Computed values

[PBEsol] ordered Mg0.75Cd0.25O [C2/m, monoclinic]: average volume per atom = 10 Å³ per atom